1. Ba2 Mg1 S3 (Immm): MACE-MPA-0 (machine-learned potential) E_form -1.70 eV per atom
2. CsLiSnBr2Cl4 (C2): r2SCAN E_form -1.57 eV per atom
3. B4 Ta1 W3 (Pmm2): PBEsol E_form -0.54 eV per atom
4. ScGa2N3 (Cmc21): PET-OMAD-S+D3(BJ) (machine-learned potential) E_form -1.04 eV per atom
5. Br5 Cl1 Cs2 V2 (Amm2): PBEsol (remark: not the ground state) E_form -1.40 eV per atom
6. Ga2 Zn1 Zr1 (P4/mmm): r2SCAN E_form -0.53 eV per atom
7. Al1 Zn3 (I4/mmm): PET-OMAD-S (machine-learned potential) E_form 0.02 eV per atom
8. Al1 In3 Ti6 Zn2 (I4mm): OFR2 E_form -0.25 eV per atom
9. F1 H1 O1 Zn1 (Pnma): HSE06 E_form -1.73 eV per atom
10. Hf1 Nb1 Sn1 Ti1 (P4mm): SOGGA E_form -0.34 eV per atom
11. Ca1 Ga1 Ni2 (R-3m): WC (remark: doubtful: it includes the strain energy of another functional's geometry) E_form -0.38 eV per atom
12. Bi1 Lu1 O6 Sr2 (Fm-3m): PBEsol E_form -2.43 eV per atom
13. Al3 Bi3 Cs2 H3 K1 (R3): r2SCAN E_form -0.37 eV per atom
14. Cs4 H1 I1 Te1 (I4mm): PET-MAD-S 1.6+D3(BJ) (machine-learned potential) E_form -1.18 eV per atom
15. Y2C electride (R-3m): SOGGA E_form -0.30 eV per atom
16. Hf2Mo (P4/mmm): HSE06 E_form 0.12 eV per atom
17. Al1 Pd2 Y3 (P4/mmm): SG4 E_form -0.70 eV per atom
18. defect stannite ZnGa2Se4 (I-42m): MACE-MPA-0 (machine-learned potential) E_form -0.65 eV per atom
19. Hf2TiN (P63/mmc): r²SCAN+rVV10 E_form -0.98 eV per atom
20. Al2 As2 Ga1 In1 P1 Sb1 (Pm): PBEsol E_form -0.25 eV per atom
21. VNi (P21/m): SevenNet-l3i5 (machine-learned potential) E_form -0.17 eV per atom
22. Zr4S3Se2Te3 (P3m1): SCAN (remark: doubtful: it includes the strain energy of another functional's geometry) E_form -1.24 eV per atom
23. Al1 Ni6 Si1 (P4/mmm): r²SCAN+rVV10 E_form -0.44 eV per atom
24. F6 Hg1 Pt1 (R-3): r2SCAN E_form -1.59 eV per atom
25. Cs2 H4 Pb1 (I4/mmm): vdW-DF2 E_form -0.08 eV per atom
26. In1 La1 Mg1 Zn1 (F-43m): PBEsol E_form -0.34 eV per atom
27. La1 Pt1 Rh1 Y1 (Amm2): PBEsol E_form -0.94 eV per atom
28. Al1 Ga3 Te6 (P1): HSE06 E_form -0.45 eV per atom
29. Ba2 Cd1 O3 (Immm): HSE06 (remark: doubtful: it includes the strain energy of another functional's geometry) E_form -2.02 eV per atom
30. Sb1 Se2 Y3 (Immm): MACE-MPA-0 (machine-learned potential) E_form -1.58 eV per atom
31. Be1 Cd1 Te4 Zn2 (P-42m): r2SCAN E_form -0.51 eV per atom
32. Al1 In1 N4 Sc2 (R-3m): WC (remark: doubtful: it includes the strain energy of another functional's geometry) E_form -1.26 eV per atom